Calculated properties

Within HSE06+BSE, Li2TlPO4 [I-42m] (-1.5% uniaxial strain along [100]) is found to have an Eb^exc of the direct-exciton ground state of 0.574 eV, an E_opt (first bright exciton) of 3.884 eV and a real part of the complex refractive index at 589 nm with excitonic effects of 2.134.

Within PET-MAD-S 1.6 (machine-learned potential), AgHfRuY [P4mm] is found to have a volume per atom of 20.1 Å³/atom.

Within r²SCAN+D3(BJ)-ATM, As2BaCdSr [Cmc21] is found to have a calculated Eg^dir of 1.011 eV.

Within PBEsol, CaCd5As4 [P-3m1] is found to have a volume per atom of 23.0 Å³/atom.

Within r2SCAN, AlGeTe2 [R-3m] is found to have a density ρ of 5.762 g/cm^3, an average nearest-neighbour interatomic distance of 2.923 Å, a lattice parameter a of 4.148 Å, a c of 20.58 Å and a ⟨d⟩ from the Al site to its 6 NNs of 2.899 Å.

fluorite-type PtSn2 [Fm-3m] (-1.2% biaxial strain in the (110) plane) was studied in PET-OMAD-S (machine-learned potential), where its total energy per atom referenced to zero strain equals 1.692 meV atom⁻¹ and its mean in-plane stress (negative in compression) equals -0.987 GPa.

Within TASK, AgI4K2Tl [P2/m] is found to have a conduction-band effective mass of 0.63 m₀.

Be3CdZn3Te7 [R3m] was studied in HSE06, where its calculated Eg^dir equals 2.271 eV.

Within r²SCAN+rVV10, GeSb2Se4 [R-3m] (0.5 GPa) is found to have a lattice parameter a of 3.998 Å, a c of 38.46 Å, a density ρ of 5.913 g/cm^3, an average nearest-neighbour interatomic distance of 2.788 Å, a minimum distance from Se to its nearest neighbors of 2.779 Å and a longest Se–neighbour distance in the first coordination sphere of 2.989 Å.

L12 CdPt3 (under biaxial strain of +0.8% in the (001) plane) was studied in PET-MAD-S 1.6 (machine-learned potential), where its lowest Γ-point phonon frequency excluding acoustic modes (imaginary reported as negative) equals 103.4 cm-1.

AgCoInPd [Pmmm] was studied in optB88-vdW (remark: doubtful: it relaxed to a cell whose proportions differ from the given one's by over 8%), where its ΔHf equals 0.03 eV atom⁻¹.

Within PBEsol, Na2Mg2PAs [P4mm] is found to have a compression modulus of 37 GPa.

Within r²SCAN+rVV10, CsInS2 [R-3m] is found to have a direction-averaged hole mass mh (harmonic mean) of 0.722 m₀.

Within vdW-DF-cx, Y2TeH4 [R-3m] is found to have a compression modulus of 80 GPa.

NbCo4Al5 [P4/mmm] was studied in BEEF-vdW, where its volume per atom equals 12.7 Å³/atom.

HfO4Zr [Pc] (under biaxial strain of -0.5% in the (001) plane) was studied in HSE06, where its calculated energy gap equals 5.62 eV.